Relaxed structures from a DFT study of Ni substituting for Al at the coincidence interface of Al-terminated θ-CuAl2(001) with O-terminated α-quartz SiO2(0001)

They can include metastable forms and reference structures, such as a clean host or a free molecule. Learned potentials proposed many of the starting structures, and made any amorphous part.

A periodic cell (Al59Cu30NiO60Si25), relaxed in r2SCAN with the first 33 atoms held:
175
Lattice="6.0007 6.0007 0 -12.0015 6.0007 0 0.1169 0.6609 22.6178" pbc="T T T"
Al 0.619 3.66 0.053
Al -5.55 5.508 0.087
Al 3.239 3.536 0.199
Al -7.924 4.222 0.271
Cu -5.971 8.107 0.367
Cu 0.267 1.267 0.821
Al 4.254 6.035 0.824
Al -0.19 6.169 0.822
Cu -5.81 2.96 0.87
Al -7.875 6.956 1.012
Cu -3.74 4.125 1.244
Al -4.161 9.247 1.242
Si 0.973 8.276 19.82
Si -8.948 5.575 20.029
Si -3.844 6.82 20.084
Si -0.735 3.488 20.204
Si -7.188 10.127 20.227
O -0.461 8.734 20.315
O -10.153 6.341 20.795
O -2.442 6.659 20.939
O -5.091 6.608 21.023
O 2.003 7.923 21.016
O -8.457 9.69 21.11
O -2.273 10.514 21.092
O 0.512 3.317 21.195
O -2.027 3.926 21.155
Al -1.923 8.589 21.187
O -5.868 10.186 21.176
Cu -9.641 8.009 22.038
Al -5.25 11.638 22.083
Al -3.192 2.905 22.272
Al -2.028 5.475 22.258
Cu 2.129 6.307 22.436
Cu -2.002 7.809 1.088
Cu -9.864 5.678 1.403
Cu -1.131 3.621 1.75
Cu -4.197 6.755 1.759
Cu 1.944 7.046 1.81
Cu -7.149 9.714 1.952
Al -2.225 5.677 2.862
Al 0.869 4.809 2.994
Al -5.183 4.772 3.104
Al -6.122 7.715 3.104
Al -0.203 7.721 3.116
Al -0.239 1.674 3.163
Al 2.766 2.868 3.241
Al -3.17 2.855 3.263
Al -8.071 5.759 3.302
Al -2.999 8.581 3.339
Al 3.829 5.674 3.351
Al -5.033 10.534 3.384
Cu -7.082 3.736 4.226
Cu -1.093 3.774 4.243
Cu -10.166 6.724 4.188
Cu -4.141 6.699 4.339
Cu 1.844 6.765 4.281
Cu -7.13 9.697 4.419
Al -2.054 1.71 5.506
Al 0.937 2.735 5.488
Al -5.045 2.831 5.462
Al -3.118 4.729 5.473
Al -6.155 5.788 5.49
Al -0.133 5.769 5.461
Al -8.119 7.677 5.533
Al -3.189 10.633 5.518
Al -6.196 11.788 5.542
Al 2.751 4.665 5.625
Al -2.048 7.613 5.575
Al -5.112 8.742 5.601
Cu -1.061 3.758 6.646
Cu -1.106 9.717 6.588
Cu -10.126 6.684 6.709
Cu 1.901 6.782 6.716
Cu -4.115 6.746 6.774
Cu -7.222 9.726 6.846
Al -3.142 2.91 7.749
Al -7.944 5.825 7.692
Al -0.162 7.644 7.757
Al -2.127 5.749 7.922
Al 3.905 5.876 7.916
Al -3.134 8.774 7.914
Al -5.182 10.641 7.869
Al -0.081 1.714 7.963
Al -5.084 4.785 7.966
Al 0.867 4.864 8.005
Al -9.306 8.766 7.981
Al -6.035 7.897 8.082
Cu -1.033 9.636 8.894
Cu -1.15 3.759 9.032
Cu -10.056 6.392 9.12
Cu 1.986 7.07 9.165
Cu -4.052 6.848 9.327
Cu -7.313 9.91 9.358
Ni -6.411 6.049 9.56
Al -8.087 7.611 10.06
Al -8.365 4.9 10.293
Al 0.512 8.616 10.332
Al -2.161 7.998 10.394
Al -2.463 2.464 10.563
Al 0.656 4.023 10.621
Al 3.302 5.615 10.646
Al -5.526 10.986 10.6
Al -1.859 5.304 10.835
Al -5.599 7.864 11.002
Al -10.553 7.691 11.064
O -2.485 9.602 11.601
O -2.864 3.936 11.706
O -5.005 9.574 11.688
O 2.027 5.112 11.805
O 4.005 7.044 11.766
O -8.885 7.663 11.802
O -5.402 3.439 11.865
O -0.4 5.001 11.909
O -11.518 6.354 11.916
O -6.374 7.587 12.567
Si -4.187 4.004 12.71
Si -3.695 9.473 12.681
Si 0.839 5.414 12.889
Si 5.217 6.799 12.862
Si -7.858 7.826 13.069
O -4.361 5.529 13.221
O -3.538 8.024 13.353
O 0.637 6.896 13.479
O -0.448 2.175 13.602
O -8.136 9.306 13.663
O -3.728 10.659 13.755
O 4.985 5.622 13.922
O -3.96 3.057 14.017
O 0.985 4.343 14.093
Si -3.863 6.694 14.22
O -8.249 6.784 14.226
Si 1.157 7.873 14.681
Si -7.425 10.271 14.728
Si 0.085 3.178 14.763
Si -8.895 5.482 14.881
O -2.497 6.178 14.928
O -4.96 7.08 15.335
O -1.191 3.877 15.432
O -7.733 4.52 15.428
O -6.177 9.466 15.384
O 2.111 6.951 15.578
O -0.057 8.5 15.556
O 0.961 2.342 15.812
O 3.569 4.712 15.892
O -9.91 5.957 16.037
Si -1.965 5.144 16.062
Si -5.639 8.211 16.269
Si -0.854 9.616 16.428
Si 2.712 5.872 16.611
O -3.221 4.497 16.827
Si -10.484 7.238 16.854
O -0.958 5.975 17.014
O -6.825 7.459 17.072
O -5.814 4.563 17.222
O -4.526 8.804 17.277
O 1.513 5.091 17.372
O -1.902 8.941 17.482
O 3.677 6.747 17.55
O -9.317 7.927 17.743
O -11.692 6.698 17.771
Si -4.366 4.637 17.945
Si 0.204 5.704 18.117
Si -3.315 9.224 18.225
Si -7.805 7.785 18.327
Si 4.912 6.804 18.576
O -4.061 6.056 18.681
O -3.45 10.747 18.721
O 0.738 7.05 18.789
O -4.261 3.455 19.007
O -7.153 9.12 18.953
O -0.437 4.697 19.182
O -1.134 2.193 19.367
O -7.847 6.631 19.466
O 4.708 5.627 19.636
O -3.394 8.384 19.658

A periodic cell (Al59Cu30NiO60Si25), relaxed in r2SCAN with the first 33 atoms held:
175
Lattice="6.0007 6.0007 0 -12.0015 6.0007 0 0.1169 0.6609 22.6178" pbc="T T T"
Al 0.619 3.66 0.053
Al -5.55 5.508 0.087
Al 3.239 3.536 0.199
Al -7.924 4.222 0.271
Cu -5.971 8.107 0.367
Cu 0.267 1.267 0.821
Al 4.254 6.035 0.824
Al -0.19 6.169 0.822
Cu -5.81 2.96 0.87
Al -7.875 6.956 1.012
Cu -3.74 4.125 1.244
Al -4.161 9.247 1.242
Si 0.973 8.276 19.82
Si -8.948 5.575 20.029
Si -3.844 6.82 20.084
Si -0.735 3.488 20.204
Si -7.188 10.127 20.227
O -0.461 8.734 20.315
O -10.153 6.341 20.795
O -2.442 6.659 20.939
O -5.091 6.608 21.023
O 2.003 7.923 21.016
O -8.457 9.69 21.11
O -2.273 10.514 21.092
O 0.512 3.317 21.195
O -2.027 3.926 21.155
Al -1.923 8.589 21.187
O -5.868 10.186 21.176
Cu -9.641 8.009 22.038
Al -5.25 11.638 22.083
Al -3.192 2.905 22.272
Al -2.028 5.475 22.258
Cu 2.129 6.307 22.436
Cu -2.009 7.808 1.082
Cu -9.871 5.681 1.417
Cu -1.135 3.617 1.764
Cu -4.189 6.74 1.767
Cu 1.948 7.059 1.809
Cu -7.157 9.675 1.958
Al -2.22 5.651 2.91
Al 0.845 4.804 3.017
Al -5.208 4.779 3.079
Al -6.123 7.669 3.118
Al -0.19 7.7 3.108
Al -0.277 1.642 3.159
Al 2.744 2.841 3.205
Al -3.161 2.864 3.283
Al 3.804 5.625 3.336
Al -8.062 5.723 3.281
Al -3.002 8.531 3.34
Al -5.038 10.479 3.388
Cu -10.183 6.688 4.123
Cu -7.079 3.7 4.207
Cu -1.082 3.731 4.309
Cu 1.849 6.754 4.28
Cu -4.141 6.651 4.372
Cu -7.149 9.649 4.421
Al -5.019 2.832 5.444
Al -2.054 1.695 5.521
Al 0.947 2.683 5.463
Al -6.143 5.73 5.514
Al -0.111 5.708 5.506
Al -8.137 7.616 5.504
Al -3.195 10.596 5.474
Al -6.226 11.746 5.493
Al 2.722 4.64 5.615
Al -3.066 4.692 5.564
Al -2.088 7.537 5.573
Al -5.135 8.687 5.62
Cu -10.157 6.637 6.649
Cu -1.12 9.667 6.559
Cu 1.927 6.776 6.708
Cu -0.98 3.686 6.789
Cu -4.156 6.69 6.838
Cu -7.275 9.674 6.831
Al -0.209 7.596 7.602
Al -8.021 5.725 7.66
Al -5.269 10.603 7.844
Al -0.134 1.472 7.872
Al -2.959 2.77 7.9
Al -5.009 4.577 7.874
Al -3.241 8.782 7.86
Al 3.766 5.724 8.037
Al -6.267 7.719 8.026
Al -9.321 8.661 8.005
Al -2.209 5.568 8.099
Al 0.798 4.996 8.166
Cu -1.075 9.558 8.859
Cu -10.067 6.317 9.066
Cu 1.913 7.024 9.216
Cu -0.725 3.398 9.317
Cu -4.322 6.807 9.337
Cu -7.334 9.763 9.361
Ni -0.648 6.483 9.627
Al -8.567 4.772 10.192
Al -6.02 5.279 10.29
Al -8.219 7.429 10.257
Al -2.365 7.912 10.336
Al 0.377 8.444 10.405
Al 1.017 1.958 10.599
Al -2.527 2.34 10.611
Al -5.634 11.074 10.558
Al -5.728 8.256 10.708
Al 3.067 5.529 10.769
Al -1.482 4.901 11.08
O -2.638 9.465 11.527
O -5.47 3.87 11.603
O -2.92 3.856 11.661
O -11.686 6.538 11.679
O -9.462 8.052 11.691
O -5.147 9.676 11.787
O 3.844 7.013 11.881
O -7.032 7.733 11.874
O 1.918 5.072 11.965
Si -4.217 4.119 12.631
O -0.711 4.92 12.599
Si -3.778 9.5 12.688
Si -0.815 0.859 12.828
Si -8.299 8.064 12.846
Si 0.763 5.331 13.036
O -4.343 5.632 13.167
O -3.643 8.102 13.446
O 0.63 6.883 13.542
O -0.402 2.213 13.573
O -8.187 9.479 13.571
O -3.694 10.731 13.699
O -4.162 3.128 13.889
O 5.161 5.644 13.875
O -8.395 6.938 13.994
O 1.078 4.344 14.312
Si -3.887 6.734 14.262
Si 1.086 7.921 14.676
Si -7.413 10.355 14.673
Si 0.055 3.198 14.796
Si -8.881 5.62 14.785
O -2.543 6.231 14.982
O -7.647 4.739 15.333
O -5.051 7.055 15.332
O -6.235 9.448 15.323
O -1.268 3.874 15.409
O -0.131 8.582 15.526
O 2.112 7.141 15.633
O 3.596 4.867 15.814
O 0.815 2.312 15.898
O -9.858 6.04 15.992
Si -1.995 5.149 16.065
Si -5.714 8.215 16.25
Si -0.9 9.735 16.368
Si 2.706 5.975 16.581
O -3.268 4.505 16.81
Si -10.521 7.232 16.88
O -0.976 5.964 17.02
O -6.92 7.482 17.035
O -5.855 4.599 17.246
O 1.521 5.149 17.32
O -4.614 8.812 17.274
O -2.009 9.053 17.349
O 3.68 6.786 17.566
O -11.684 6.598 17.8
O -9.378 7.95 17.785
Si -4.395 4.642 17.945
Si 0.208 5.705 18.103
Si -3.377 9.247 18.193
Si -7.852 7.8 18.329
Si 4.916 6.79 18.586
O -4.07 6.051 18.687
O -3.496 10.755 18.734
O 0.725 7.045 18.8
O -4.272 3.453 18.998
O -7.165 9.12 18.952
O -0.412 4.68 19.167
O -1.101 2.183 19.372
O -7.854 6.626 19.45
O -3.386 8.374 19.614
O 4.676 5.626 19.652

A periodic cell (Al59Cu30NiO60Si25), relaxed in r2SCAN with the first 33 atoms held:
175
Lattice="6.0007 6.0007 0 -12.0015 6.0007 0 0.1169 0.6609 22.6178" pbc="T T T"
Al 0.619 3.66 0.053
Al -5.55 5.508 0.087
Al 3.239 3.536 0.199
Al -7.924 4.222 0.271
Cu -5.971 8.107 0.367
Cu 0.267 1.267 0.821
Al 4.254 6.035 0.824
Al -0.19 6.169 0.822
Cu -5.81 2.96 0.87
Al -7.875 6.956 1.012
Cu -3.74 4.125 1.244
Al -4.161 9.247 1.242
Si 0.973 8.276 19.82
Si -8.948 5.575 20.029
Si -3.844 6.82 20.084
Si -0.735 3.488 20.204
Si -7.188 10.127 20.227
O -0.461 8.734 20.315
O -10.153 6.341 20.795
O -2.442 6.659 20.939
O -5.091 6.608 21.023
O 2.003 7.923 21.016
O -8.457 9.69 21.11
O -2.273 10.514 21.092
O 0.512 3.317 21.195
O -2.027 3.926 21.155
Al -1.923 8.589 21.187
O -5.868 10.186 21.176
Cu -9.641 8.009 22.038
Al -5.25 11.638 22.083
Al -3.192 2.905 22.272
Al -2.028 5.475 22.258
Cu 2.129 6.307 22.436
Cu -2.006 7.806 1.094
Cu -9.873 5.683 1.414
Cu -1.144 3.62 1.746
Cu -4.207 6.75 1.772
Cu 1.93 7.039 1.812
Cu -7.157 9.691 1.953
Al -2.239 5.67 2.875
Al 0.847 4.794 3
Al -5.2 4.77 3.106
Al -6.135 7.695 3.116
Al -0.216 7.712 3.116
Al -0.287 1.643 3.151
Al 2.746 2.849 3.214
Al -3.204 2.846 3.265
Al 3.79 5.642 3.338
Al -8.076 5.743 3.295
Al -3.018 8.559 3.347
Al -5.053 10.502 3.378
Cu -10.195 6.699 4.131
Cu -7.098 3.721 4.231
Cu -1.114 3.752 4.236
Cu 1.82 6.74 4.289
Cu -4.161 6.684 4.368
Cu -7.152 9.678 4.416
Al -2.084 1.679 5.487
Al 0.928 2.701 5.461
Al -5.066 2.79 5.465
Al -3.137 4.703 5.487
Al -6.181 5.785 5.504
Al -0.163 5.752 5.473
Al -8.162 7.667 5.505
Al -3.206 10.602 5.497
Al -6.226 11.77 5.522
Al 2.752 4.622 5.624
Al -2.086 7.599 5.602
Al -5.137 8.716 5.611
Cu -1.067 3.71 6.623
Cu -1.117 9.695 6.594
Cu -10.154 6.645 6.651
Cu 1.907 6.706 6.735
Cu -4.153 6.713 6.818
Cu -7.233 9.701 6.846
Al -7.96 5.797 7.645
Al -0.161 7.585 7.737
Al -3.089 2.785 7.771
Al -5.021 4.637 7.835
Al -5.208 10.613 7.842
Al 0.944 4.704 7.931
Al -2.131 5.708 7.934
Al -0.025 1.692 7.977
Al 3.931 5.814 7.975
Al -3.155 8.743 7.959
Al -6.069 7.837 8.091
Al -9.134 8.529 8.148
Cu -1.026 9.604 8.894
Cu -1.147 3.716 8.991
Cu -10.04 6.316 9.056
Cu 1.993 6.968 9.206
Cu -4.084 6.803 9.371
Cu -7.259 9.798 9.398
Ni -7.712 7.11 9.648
Al -8.488 4.901 10.231
Al -5.887 5.392 10.258
Al 0.505 8.505 10.323
Al -2.154 7.99 10.44
Al 0.682 3.821 10.478
Al -2.418 2.455 10.564
Al -5.537 11.031 10.574
Al 3.322 5.564 10.743
Al -1.717 5.298 10.812
Al -5.87 8.123 10.93
Al -10.215 7.619 11.05
O -5.331 3.967 11.505
O -2.527 9.601 11.554
O -2.757 3.96 11.731
O 4.098 7.097 11.704
O -5.032 9.653 11.717
O -0.181 4.934 11.772
O -11.474 6.4 11.799
O 2.321 5.258 12.144
O -9.007 7.353 12.221
O -6.36 7.598 12.532
Si -4.137 4.144 12.615
Si -3.706 9.543 12.685
Si -0.7 0.798 12.799
Si 0.931 5.379 12.905
O -4.27 5.618 13.222
Si -7.81 7.715 13.19
O -3.511 8.125 13.407
O 0.484 6.828 13.503
O -0.404 2.138 13.614
O -3.65 10.772 13.707
O -4.204 3.041 13.781
O 5.071 5.556 13.787
O -8.095 9.211 13.76
O 0.962 4.323 14.129
Si -3.827 6.785 14.246
O -7.889 6.68 14.441
Si 1.072 7.854 14.621
Si -7.373 10.281 14.695
Si 0.046 3.173 14.777
Si -8.84 5.491 14.923
O -2.477 6.259 14.968
O -1.281 3.883 15.349
O -4.957 7.111 15.339
O -6.128 9.524 15.426
O 2.159 7.042 15.483
O -1.885 10.365 15.55
O -0.064 8.48 15.589
O 3.628 4.825 15.825
O 0.861 2.398 15.916
Si -1.98 5.157 16.05
O -9.929 6.043 15.977
Si -5.627 8.239 16.284
Si 2.743 5.959 16.539
Si -0.877 9.555 16.494
O -3.257 4.521 16.796
Si -10.5 7.265 16.871
O -0.948 5.935 17.015
O -6.801 7.475 17.093
O -5.841 4.557 17.231
O 1.547 5.167 17.299
O -4.49 8.792 17.292
O 3.692 6.815 17.517
O -1.854 8.854 17.598
O -9.31 7.94 17.745
O -11.67 6.675 17.813
Si -4.383 4.641 17.937
Si 0.235 5.698 18.099
Si -7.8 7.79 18.331
Si -3.294 9.207 18.254
Si 4.909 6.807 18.572
O -4.061 6.054 18.683
O -3.422 10.743 18.713
O 0.734 7.042 18.801
O -4.265 3.453 18.996
O -7.141 9.118 18.963
O -0.38 4.664 19.16
O -1.14 2.183 19.39
O -7.85 6.637 19.473
O 4.673 5.618 19.618
O -3.414 8.394 19.698

A periodic cell (Al59Cu30NiO60Si25), relaxed in r2SCAN with the first 33 atoms held:
175
Lattice="6.0007 6.0007 0 -12.0015 6.0007 0 0.1169 0.6609 22.6178" pbc="T T T"
Al 0.619 3.66 0.053
Al -5.55 5.508 0.087
Al 3.239 3.536 0.199
Al -7.924 4.222 0.271
Cu -5.971 8.107 0.367
Cu 0.267 1.267 0.821
Al 4.254 6.035 0.824
Al -0.19 6.169 0.822
Cu -5.81 2.96 0.87
Al -7.875 6.956 1.012
Cu -3.74 4.125 1.244
Al -4.161 9.247 1.242
Si 0.973 8.276 19.82
Si -8.948 5.575 20.029
Si -3.844 6.82 20.084
Si -0.735 3.488 20.204
Si -7.188 10.127 20.227
O -0.461 8.734 20.315
O -10.153 6.341 20.795
O -2.442 6.659 20.939
O -5.091 6.608 21.023
O 2.003 7.923 21.016
O -8.457 9.69 21.11
O -2.273 10.514 21.092
O 0.512 3.317 21.195
O -2.027 3.926 21.155
Al -1.923 8.589 21.187
O -5.868 10.186 21.176
Cu -9.641 8.009 22.038
Al -5.25 11.638 22.083
Al -3.192 2.905 22.272
Al -2.028 5.475 22.258
Cu 2.129 6.307 22.436
Cu -2 7.807 1.081
Cu -9.874 5.682 1.414
Cu -1.145 3.577 1.748
Cu -4.189 6.746 1.749
Cu 1.936 7.019 1.821
Cu -7.174 9.678 1.976
Al -2.224 5.649 2.865
Al 0.839 4.78 2.998
Al -5.198 4.76 3.085
Al -6.121 7.68 3.102
Al -0.208 7.694 3.115
Al -0.263 1.623 3.164
Al 2.738 2.846 3.248
Al -3.193 2.824 3.263
Al -8.075 5.733 3.29
Al -3.004 8.553 3.33
Al 3.801 5.627 3.354
Al -5.042 10.489 3.397
Cu -7.084 3.708 4.208
Cu -1.109 3.724 4.243
Cu -10.182 6.681 4.17
Cu -4.141 6.666 4.325
Cu 1.824 6.719 4.304
Cu -7.138 9.658 4.442
Al -2.084 1.652 5.505
Al 0.929 2.68 5.494
Al -5.057 2.775 5.479
Al -3.135 4.684 5.467
Al -0.163 5.729 5.475
Al -6.16 5.764 5.467
Al -8.14 7.638 5.526
Al -3.187 10.593 5.51
Al -2.063 7.58 5.561
Al -5.106 8.695 5.618
Al -6.213 11.75 5.567
Al 2.762 4.6 5.656
Cu -1.088 3.69 6.628
Cu -1.116 9.689 6.569
Cu -10.123 6.622 6.687
Cu -4.123 6.689 6.767
Cu 1.889 6.688 6.761
Cu -7.193 9.658 6.877
Al -7.916 5.779 7.694
Al -3.149 2.78 7.783
Al -5.053 4.677 7.802
Al -0.175 7.582 7.753
Al 0.894 4.691 7.931
Al -2.15 5.649 7.943
Al -5.129 10.559 7.863
Al -0.053 1.601 7.965
Al 3.907 5.761 7.997
Al -9.236 8.636 8.037
Al -3.093 8.648 7.994
Al -6.024 7.758 8.101
Cu -0.985 9.62 8.87
Cu -1.162 3.606 8.979
Cu -9.99 6.32 9.095
Cu 1.955 6.954 9.248
Cu -4.087 6.679 9.361
Cu -7.209 9.735 9.422
Ni -1.72 7.358 9.604
Al -7.93 7.297 10.056
Al -8.534 4.626 10.229
Al -5.929 5.32 10.281
Al 0.625 3.893 10.485
Al 0.279 8.36 10.469
Al -2.478 2.437 10.575
Al -5.498 11.022 10.595
Al 3.333 5.554 10.747
Al -1.754 5.284 10.771
Al -5.529 8.05 10.932
Al -10.425 7.667 11.026
O -5.38 3.898 11.529
O -4.819 9.63 11.63
O -2.796 3.943 11.711
O 4.124 7.083 11.708
O -8.775 7.578 11.742
O -0.234 4.946 11.796
O -11.419 6.376 11.911
O -2.357 10.182 11.917
O 2.286 5.246 12.123
O -6.289 7.666 12.5
Si -4.167 4.136 12.607
Si -0.714 0.788 12.836
Si -3.584 9.619 12.75
Si 0.902 5.388 12.901
Si -7.786 7.764 13.034
O -4.279 5.627 13.187
O -3.404 8.107 13.297
O 0.487 6.849 13.493
O -0.414 2.114 13.671
O -8.147 9.192 13.701
O -4.198 3.059 13.801
O 5.009 5.534 13.786
O -3.913 10.616 13.978
O 0.94 4.331 14.124
O -8.152 6.64 14.117
Si -3.81 6.819 14.183
Si 1.051 7.879 14.624
Si -7.454 10.261 14.677
Si 0.032 3.191 14.8
Si -8.926 5.494 14.917
O -2.499 6.267 14.959
O -4.963 7.189 15.25
O -1.295 3.901 15.358
O -6.235 9.524 15.446
O -7.802 4.512 15.507
O 2.114 7.069 15.516
O -0.103 8.515 15.562
O 3.514 4.801 15.769
O 0.864 2.449 15.948
Si -2.003 5.176 16.049
O -9.856 6.134 16.057
Si -5.654 8.25 16.258
Si 2.706 5.958 16.535
Si -0.89 9.612 16.465
O -3.273 4.526 16.792
Si -10.488 7.338 16.922
O -0.977 5.955 17.021
O -6.827 7.463 17.059
O -5.845 4.562 17.251
O 1.517 5.171 17.306
O -4.53 8.805 17.279
O 3.711 6.777 17.489
O -1.905 8.907 17.529
O -11.659 6.716 17.84
O -9.312 8.025 17.802
Si -4.386 4.639 17.945
Si 0.208 5.708 18.102
Si -3.328 9.219 18.238
Si -7.79 7.796 18.332
Si 4.904 6.81 18.573
O -4.061 6.052 18.685
O -3.455 10.745 18.724
O 0.724 7.046 18.801
O -4.257 3.447 18.997
O -7.099 9.102 18.974
O -0.397 4.667 19.159
O -1.167 2.186 19.391
O -7.847 6.624 19.453
O 4.669 5.614 19.608
O -3.411 8.388 19.674

A periodic cell (Al59Cu30NiO60Si25), relaxed in r2SCAN with the first 33 atoms held:
175
Lattice="6.0007 6.0007 0 -12.0015 6.0007 0 0.1169 0.6609 22.6178" pbc="T T T"
Al 0.619 3.66 0.053
Al -5.55 5.508 0.087
Al 3.239 3.536 0.199
Al -7.924 4.222 0.271
Cu -5.971 8.107 0.367
Cu 0.267 1.267 0.821
Al 4.254 6.035 0.824
Al -0.19 6.169 0.822
Cu -5.81 2.96 0.87
Al -7.875 6.956 1.012
Cu -3.74 4.125 1.244
Al -4.161 9.247 1.242
Si 0.973 8.276 19.82
Si -8.948 5.575 20.029
Si -3.844 6.82 20.084
Si -0.735 3.488 20.204
Si -7.188 10.127 20.227
O -0.461 8.734 20.315
O -10.153 6.341 20.795
O -2.442 6.659 20.939
O -5.091 6.608 21.023
O 2.003 7.923 21.016
O -8.457 9.69 21.11
O -2.273 10.514 21.092
O 0.512 3.317 21.195
O -2.027 3.926 21.155
Al -1.923 8.589 21.187
O -5.868 10.186 21.176
Cu -9.641 8.009 22.038
Al -5.25 11.638 22.083
Al -3.192 2.905 22.272
Al -2.028 5.475 22.258
Cu 2.129 6.307 22.436
Cu -2.004 7.806 1.083
Cu -9.873 5.684 1.424
Cu -1.147 3.599 1.738
Cu -4.197 6.746 1.765
Cu 1.937 7.045 1.792
Cu -7.147 9.683 1.948
Al -2.22 5.66 2.877
Al 0.856 4.776 2.979
Al -5.199 4.763 3.097
Al -6.13 7.681 3.111
Al -0.204 7.714 3.105
Al -0.279 1.624 3.151
Al -3.18 2.838 3.247
Al -9.243 8.833 3.213
Al 3.814 5.612 3.336
Al -8.072 5.728 3.296
Al -2.99 8.554 3.336
Al -5.033 10.486 3.397
Cu -10.19 6.689 4.144
Cu -1.104 3.73 4.237
Cu 1.839 6.732 4.242
Cu -7.083 3.711 4.251
Cu -4.147 6.677 4.347
Cu -7.134 9.65 4.422
Al -5.029 2.804 5.441
Al -0.144 5.719 5.416
Al -2.062 1.665 5.47
Al 0.918 2.696 5.468
Al -3.13 4.694 5.476
Al -6.154 5.756 5.502
Al -8.151 7.649 5.513
Al -3.187 10.599 5.519
Al -6.218 11.745 5.54
Al 2.762 4.595 5.608
Al -2.062 7.573 5.572
Al -5.124 8.713 5.624
Cu -1.091 9.692 6.63
Cu -1.085 3.691 6.651
Cu -10.168 6.658 6.66
Cu 1.938 6.704 6.656
Cu -4.147 6.725 6.795
Cu -7.209 9.675 6.865
Al -7.971 5.82 7.627
Al -0.141 7.549 7.613
Al -3.127 2.761 7.789
Al -5.038 4.706 7.901
Al 0.868 4.765 7.914
Al -2.23 5.648 7.913
Al 3.896 5.774 7.942
Al -3.099 8.71 7.928
Al -5.15 10.572 7.867
Al -0.084 1.664 7.976
Al -9.279 8.681 8.044
Al -6.149 7.761 8.078
Cu -0.831 9.418 8.955
Cu -1.167 3.684 9.087
Cu -10.049 6.357 9.076
Cu 1.896 6.89 9.14
Cu -4.209 6.809 9.351
Cu -7.284 9.785 9.439
Ni -0.518 6.163 9.461
Al -2.579 10.57 10.015
Al -8.021 7.222 10.1
Al -6.024 5.32 10.368
Al -2.105 7.818 10.38
Al -2.636 2.399 10.542
Al -5.573 11.13 10.59
Al 0.64 4.231 10.677
Al 3.24 5.635 10.745
Al 1.488 1.847 10.939
Al -5.637 8.207 10.852
Al -1.905 5.151 11.035
O -2.515 9.423 11.491
O -3.1 3.865 11.634
O -4.981 9.765 11.723
O -5.701 4.389 11.836
O -11.547 6.547 11.813
O 3.937 7.072 11.83
O -8.882 7.617 11.774
O 1.888 5.214 11.892
O -0.536 4.798 12.197
O -6.354 7.678 12.396
Si -4.364 4.24 12.659
Si -3.637 9.582 12.663
Si -0.772 0.888 12.846
Si 0.729 5.386 13.037
Si -7.817 7.898 12.99
O -3.98 5.682 13.271
O -3.545 8.253 13.541
O -8.096 9.4 13.536
O 0.42 6.859 13.597
O -3.537 10.882 13.592
O -0.457 2.229 13.651
O -4.336 3.13 13.831
O 5.117 5.653 13.861
O 1.051 4.343 14.231
O -8.071 6.922 14.249
Si -3.789 6.869 14.324
Si -7.404 10.335 14.649
Si 1.015 7.923 14.676
Si 0.028 3.236 14.828
Si -8.811 5.629 14.835
O -2.471 6.462 15.158
O -1.269 4.032 15.341
O -5.033 7.095 15.324
O -6.217 9.494 15.369
O -7.75 4.605 15.467
O 2.13 7.111 15.513
O -0.125 8.525 15.647
O 3.555 4.833 15.757
O -9.91 6.099 15.923
O 0.781 2.408 15.969
Si -1.995 5.25 16.115
Si -5.698 8.234 16.259
Si 2.715 5.978 16.52
Si -0.909 9.673 16.474
O -3.27 4.533 16.794
Si -10.526 7.265 16.874
O -0.972 5.983 17.112
O -6.885 7.48 17.054
O -5.859 4.602 17.276
O 1.527 5.173 17.278
O -4.584 8.816 17.282
O 3.701 6.788 17.499
O -1.961 8.978 17.498
O -11.677 6.619 17.8
O -9.357 7.949 17.769
Si -4.388 4.648 17.947
Si 0.247 5.703 18.128
Si -3.375 9.237 18.235
Si -7.837 7.797 18.33
Si 4.908 6.795 18.567
O -4.053 6.058 18.684
O -3.492 10.761 18.729
O 0.777 7.033 18.818
O -4.264 3.452 18.993
O -7.156 9.116 18.958
O -0.358 4.667 19.181
O -1.123 2.188 19.361
O -7.853 6.627 19.454
O 4.664 5.62 19.623
O -3.42 8.389 19.664
